First-principles data

At the r2SCAN+D3(BJ) level, NbWTa2Se8 (space group P-6m2, hexagonal) shows a mass per unit volume of 8.069 g/cc, a mean NN distance of 2.578 Å, an a of 3.412 Å, a cell parameter along the c axis of 25.92 Å and an average distance from the Nb site to its 6 nearest neighbors of 2.588 Å. At the r2SCAN+D3(BJ) level, C6H8N3S5Re (space group P-1, triclinic) shows a mass per unit volume of 2.443 g/cc, a mean NN distance of 1.342 Å, an a of 6.765 Å, a b-axis lattice constant of 9.815 Å, a cell parameter along the c axis of 10.77 Å and a first-shell ⟨d⟩ at the S site of 2.186 Å.